First-principles data

| Crystal | Symmetry | Functional | Remark | Net moment [μB per atom] | observed |
|---|---|---|---|---|---|
| rhombohedral zinc manganese oxide (Zn3Mn5O8) | R-3m | r2SCAN+U | - | 0.31 | - |
| cubic As4O6 | - | r2SCAN+rVV10 | - | 0.00 | - |
| tetragonal sodium nickel oxide (Na2NiO2) | I4/mmm | r2SCAN+U | - | 0.00 | - |
| Zr3Nb2MoC6 | R3m | r2SCAN | - | 0.00 | - |
| triclinic neodymium zirconium oxide (Nd2Zr3O9) | P-1 | r2SCAN | 4f moments left out | 0.00 | - |
| rhombohedral strontium calcium magnesium telluride (Sr5Ca4MgTe10) | R3m | r2SCAN | - | 0.00 | - |
| monoclinic BaHfGeO5 | C2/c | r2SCAN | - | 0.00 | - |
| tetragonal Sc-Ta-Co-Bi compound ScTaCo2Bi2 | I-42d | r2SCAN | - | 0.00 | - |
| cubic Mg-Ga compound MgGa3 | Pm-3m | r2SCAN | - | 0.00 | - |
| rhombohedral Th2Mn6CoNiP24 | R-3 | r2SCAN | - | 0.09 | - |
| rhombohedral strontium calcium selenide (SrCaSe2) | R-3m | r2SCAN+rVV10 | - | 0.00 | - |
| hexagonal yttrium hafnium tantalum boride (YHfTaB6) | P6mm | r2SCAN | - | 0.00 | - |
| trigonal Ti-Nb compound TiNb5 | P-3m1 | r2SCAN+rVV10 | - | 0.15 | - |
| triclinic cesium silver aluminum oxide (Cs3AgAl4O8) | P-1 | r2SCAN | - | 0.00 | - |
| CuTa3O8 | P-62m | r2SCAN | - | 0.00 | - |
| BaMg3BiSb2Te | P-3m1 | optB86b-vdW | - | 0.00 | - |
| tetragonal LiZnGaGeP2S2 | P-42_1m | HSE06 | - | 0.00 | - |
| trigonal chromium osmium carbide (Cr2Os6C) | P-3m1 | r2SCAN | - | 0.00 | - |
| cubic Mg6AsP3 | Ia-3 | r2SCAN | - | 0.00 | - |
| hexagonal W-Os compound WOs | P-6m2 | r2SCAN | - | 0.00 | - |
| Fe3N | C2221 | r2SCAN | - | 0.00 | Fe3N (P6322): saturation moment per atom = 1.51 μB (average per Fe atom) |
| tetragonal strontium calcium fluoride (SrCaF) | P4/nmm | r2SCAN | - | 0.00 | - |
| rhombohedral lead zirconium oxide (PbZrO3) | R3c | r2SCAN | - | 0.00 | - |
| orthorhombic Ta-Nb-Pt-Al compound Ta2Nb4PtAl | Pmmm | r2SCAN | - | 0.00 | - |
| orthorhombic Hf2TiPt2AuZn3 | Cmcm | PBEsol | - | 0.00 | - |
| monoclinic sodium copper manganese telluride (NaCuMn4Te6) | Cm | r2SCAN | - | 1.50 | - |
| tetragonal strontium gold germanide (SrAu2Ge2) | I4/mmm | r2SCAN | - | 0.00 | - |
| monoclinic lithium chromium fluoride (Li2CrF4) | C2/m | r2SCAN+U | - | 0.00 | - |
| BeS | P63/mmc | HSE06 | - | 0.00 | - |
| Hg3S2O6 | P-1 | rev-vdW-DF2 | - | 0.00 | - |
| Nb2V3Al | R-3m | PBEsol | - | 0.00 | - |
| rhombohedral platinum selenide (PtSe2) | R-3m | r2SCAN+D4 | - | 0.00 | - |